First-principles data

Task: estimate the LDA result for Ta$_{2}$W$_{2}$Co (#139) (remark: not the ground state).
Answer: net magnetic moment μ 0.0 μ_B/atom

Task: estimate the PBEsol result for MoAu$_{5}$ (#189) (+2% biaxial strain in the (0001) plane).
Answer: net magnetic moment μ 0.1 μ_B/atom